Calculated properties

crystal	system	theory	remark	transition-state energy relative to that on the clean surface, both referenced to the gas phase [eV]
dissociation of adsorbed RhF₆ into adsorbed RhF₅ and F on NH-precovered Rh(111) (6.0 NH per nm²)	1.01 nm² cell	optB88-vdW//rev-vdW-DF2	the same calculation in rev-vdW-DF2 missed its lab check on clean surfaces' barriers; the layer rearranges into a higher form than its reference, and a lower one may exist; it binds differently on the clean surface	-0.33
the reaction SiHCl3* → SiCl3* + H* on Si-terminated PtSi(011) (axes b < a < c) precovered with 17.7 Pt per nm²	1.58 nm² cell	optB88-vdW//rev-vdW-DF2	the same calculation in rev-vdW-DF2 missed its lab check on clean surfaces' barriers; the clean surface was searched harder than the layer; the saddle is mainly another motion than the bond's breaking; it binds differently on the clean surface	-0.58
CH₃OH* → CH₃O* + H* step on the (0001) facet of Ru precovered with 1.3 hfac per nm²	1.59 nm² cell, hfac: hexafluoroacetylacetonate	rev-vdW-DF2	this method missed its lab check on clean surfaces' barriers; the barrier may be too high, as the path starts above the reactants' lowest state; the clean surface's cell may differ in width	-0.01
the reaction CoH(PF3)4* → CoH(PF3)3* + PF3* on Co/Si-terminated CoSi(100) precovered with 2.6 PF3 per nm²	1.56 nm² cell	RPBE//rev-vdW-DF2	an earlier saddle may be higher; the clean surface's value is doubtful	-0.31
the reaction Al(C2H5)3* → Al(C2H5)2* + C2H5* on Al-terminated γ-TiAl(110) precovered with 17.5 F per nm²	1.37 nm² cell	optB88-vdW//rev-vdW-DF2	the same calculation in rev-vdW-DF2 missed its lab check on clean surfaces' barriers; the layer has a lower arrangement that the search missed; the barrier may be too high, as the path starts above the reactants' lowest state; the surface itself rearranges; the search may have missed a lower arrangement of the layer; may include a further rebuilding of the surface; it binds differently on the clean surface	0.53
reaction Ni(CH2CHCH2)(Cp)* → Ni(CH2CCH2)(Cp)* + H* on Si-terminated NiSi2(111) precovered with 2.6 N(CH3)2 per nm²	1.15 nm² cell	optB88-vdW//rev-vdW-DF2	the same calculation in rev-vdW-DF2 missed its lab check on clean surfaces' barriers; the clean surface's value is doubtful; it binds differently on the clean surface	1.05
MoO₂Cl₂* → MoO₂Cl* + Cl* on Mo-precovered, Si-terminated Mo₃Si(110) (17.7 Mo/nm²)	1.35 nm² cell	r2SCAN+rVV10//rev-vdW-DF2	the same calculation in rev-vdW-DF2 missed its lab check on clean surfaces' barriers; the clean surface's value is doubtful	-5.16
reaction Ir(cod)(Cp)* → Ir(cyclo[CCHCHCHCH])(cod)* + H* on Ir(211) precovered with 7.7 NH per nm²	1.82 nm² cell, cod: 1,5-cyclooctadiene	optB88-vdW//rev-vdW-DF2	the same calculation in rev-vdW-DF2 missed its lab check on clean surfaces' barriers; the clean surface was searched harder than the layer; the clean surface's value is doubtful; it binds differently on the clean surface	2.40
the reaction MoOF4* → MoOF3* + F* on Mo(110) precovered with 10.7 Si per nm²	1.12 nm² cell	r2SCAN+rVV10//rev-vdW-DF2	the same calculation in rev-vdW-DF2 missed its lab check on clean surfaces' barriers; it binds differently on the clean surface	3.04
surface reaction AlCl₃* → AlCl₂* + Cl* on aluminum-terminated Al₃Ti(110) precovered with 8.6 CH₃/nm²	1.4 nm² cell	RPBE//rev-vdW-DF2	the layer has a lower arrangement that the search missed; the barrier may be far too high, as the path may not begin at the reactant's lowest pose; the surface itself rearranges; counts from the reactant's rearranged layer; the top may be too high, as its layer is in a higher form than the reactant's; the layer is metastable; only an estimate, as no saddle converged; it binds differently on the clean surface	4.46
reaction H2O* + O* → 2 OH* on Al/Rh-terminated RhAl(110) precovered with 6.9 Al(CH3) per nm²	1.01 nm² cell	rev-vdW-DF2	this method missed its lab check on clean surfaces' barriers; the surface itself rearranges; the layer rearranges into a higher form than its reference, and a lower one may exist; it binds differently on the clean surface	1.89
splitting of surface-bound SiH₂I₂ into adsorbed SiH₂I and one iodine adatom on the silicon-terminated (112) face of tetragonal WSi₂ precovered with 12.9 oxygen atoms per square nanometer	1.24 nm² cell	RPBE//rev-vdW-DF2	the surface itself rearranges; may include a further rebuilding of the surface; only an estimate, as no saddle converged; it binds differently on the clean surface	1.63